Simulation summary

When ZnAu7 in Fm-3m is calculated with DFT (r2SCAN), the reflectivity for light of wavelength 450 nm is 46 %, the reflectivity for light of wavelength 550 nm is 63 %, the reflectivity for light of wavelength 633 nm is 86 % and the reflectivity for light of wavelength 650 nm is 87 %.

When CsP2SeO8 in C2/m is calculated with DFT (r2SCAN), the volume is 15.1 Å^3/atom.

We ran DFT (r2SCAN) on PdRh6Mo in P4/mmm and found that its interband contribution to ε_2 at 3 eV is 22 and its interband contribution to ε_2 at 5 eV is 5.0.

When FeMn2S4 in Imma is calculated with r2SCAN + spin-orbit coupling, the spin magnetization μ₀M is 0.36 T.